Simulation summary

At the Boltzmann transport at a constant relaxation time (r2SCAN's bands fitted to HSE06's, with spin-orbit coupling) level, RuPo2 [Pa-3] (temperature: 600, bands: hse06, doping: 21) shows a peak power factor with holes at 600 K for 10 fs of 51.8 μW/(cm K²), a peak power factor with holes at 600 K for 10 fs along the best axis of 51.8 μW/(cm K²) and a ratio of the best axis's peak power factor with holes at 600 K to the worst axis's at that doping of 1.0.

At the Boltzmann transport at a constant relaxation time (r2SCAN's bands fitted to HSE06's, with spin-orbit coupling) level, ZnAl2GeN4 [I-4] (temperature: 600, bands: hse06, doping: 21) shows a peak power factor with holes at 600 K for 10 fs of 86.5 μW/(cm K²), a peak power factor with holes at 600 K for 10 fs along the best axis of 104.7 μW/(cm K²) and a ratio of the best axis's peak power factor with holes at 600 K to the worst axis's at that doping of 2.1.